First-principles data

Calculations on Ca₂Au [No. 64] (ε_[100] = -0.5%, uniaxial) with DFT (PBEsol) yield a density of states within about 0.2 eV of the Fermi level of 0.786 states/eV per atom, an energy relative to the unstrained cell of 0.111 meV/atom and a uniaxial stress, positive in tension of -0.074 GPa. With vdW-DF2, we obtain for ordered Sn₀.₁₂₅Ge₀.₆₂₅Si₀.₂₅ [No. 35] ((001)-plane biaxial strain: +1.5%) a density of states within about 0.2 eV of the Fermi level of 0.067 states/eV per atom, an energy relative to the unstrained cell of 2.854 meV/atom and a mean in-plane stress, positive in tension of 1.250 GPa.